Simulation summary

With r2SCAN+rVV10, we obtain for Tl2InGaTe4 [P42/mcm, No. 132] a total magnetic moment per atom of 0.00 Bohr magnetons per atom. Calculations on SiO(SO3) [Pna21, No. 33] with r2SCAN+rVV10 yield a total magnetic moment per atom of 0.00 Bohr magnetons per atom. Calculations on Mg2Cu2SnGe [P-4m2] with r2SCAN+rVV10 yield a total magnetic moment per atom of 0.00 Bohr magnetons per atom. With r2SCAN+U, we obtain for Fe3O2F4 [P42/mnm, No. 136] a total magnetic moment per atom of 0.00 Bohr magnetons per atom. Calculations on Sr2Hg3CdO6 [C2/m] with SCAN yield a total magnetic moment per atom of 0.00 Bohr magnetons per atom. With r2SCAN+rVV10, we obtain for TlLaSe2 [Fd-3m] a total magnetic moment per atom of 0.00 Bohr magnetons per atom. With r2SCAN, we obtain for CaCu2 [P63/mmc] a total magnetic moment per atom of 0.00 Bohr magnetons per atom. Calculations on Na2YS2 [P-3m1] with r2SCAN yield a total magnetic moment per atom of 0.00 Bohr magnetons per atom.